Calculated properties

- BaTcO₃ (P6₃/mmc, hexagonal): HSE06 hybrid DFT calculated direct band gap 3.05 eV
- SnGeO₂F₄ (P2₁/c, monoclinic): HSE06 hybrid DFT calculated direct band gap 4.03 eV, calculated band gap with SOC 4.03 eV